Task: estimate the PBEsol result for tetragonal CdFeO₂ (space group No. 123) (at 1.5 GPa) (remark: doubtful).
Answer: lattice parameter c 3.074 Å

Task: estimate the PBE result for tetragonal HfZrO₄ (hafnium zirconate) (space group No. 115) (-1% uniaxial strain along [100]).
Answer: lattice parameter c 5.252 Å, density 8.135 g cm⁻³, average nearest-neighbor distance ⟨dNN⟩ 2.072 Å, shortest Zr–X distance (X in the first shell) 2.067 Å, longest center-to-vertex distance in the Zr coordination polyhedron 2.084 Å and average lateral strain 0.353 %